Computed values

With DFT (PBEsol), we obtain for Ba₂ZnV₂O₈ in P2₁/c, no. 14 a computed minimum vertical gap between the valence and conduction bands of 3.52 eV.
Calculations on Ag3CuS2 in I41/amd (on the r2SCAN structure) with B3LYP yield a computed minimum vertical gap between the valence and conduction bands of 1.28 eV. In experiments on Ag3CuS2 (I41/amd), the band gap is 1.05 eV (jalpaite, 298 K, direct).